r2SCAN+D3(BJ) gives a sheet of CaCl2 (+3% uniaxial strain in its plane, at right angles to a shortest lattice vector) an electron affinity of 2.09 eV.